Formula & System & Method & Remark & Result \\
\hline
amorphous multicomponent oxide with In, Ga and Zn cations in a mole ratio of 1:3:2 & non-defective & HSE06 ΔSCF on r2SCAN geometries & such values missed their lab check; a learned potential made the glass & change in the mean binding-energy difference O 1s less In 3d (relative to crystalline In2O3, highest of 6 quenched samples) 0.41 eV; scatter (1σ) of the change in the mean binding-energy difference O 1s less In 3d (over 6 quenched samples) 0.13 eV; change in the mean binding-energy difference O 1s less Zn 2p (relative to crystalline ZnO, mean over 6 quenched samples) -0.20 eV; change in the mean binding-energy difference O 1s less Zn 2p (relative to crystalline ZnO, lowest of 6 quenched samples) -0.31 eV; change in the mean binding-energy difference O 1s less Zn 2p (relative to crystalline ZnO, highest of 6 quenched samples) -0.09 eV; scatter (1σ) of the change in the mean binding-energy difference O 1s less Zn 2p (over 6 quenched samples) 0.08 eV \\
InGaZnO$_4$ quenched into the amorphous state at 3 K ps⁻¹ & quenched structure 3, no defects & HSE06 ΔSCF on r2SCAN geometries & such values missed their lab check; a learned potential made the glass & change in the mean binding-energy difference O 1s less In 3d (relative to crystalline In2O3) 0.17 eV; change in the mean binding-energy difference O 1s less Ga 2p (relative to crystalline β-Ga2O3) -0.24 eV; change in the mean binding-energy difference O 1s less Zn 2p (relative to crystalline ZnO) -0.24 eV \\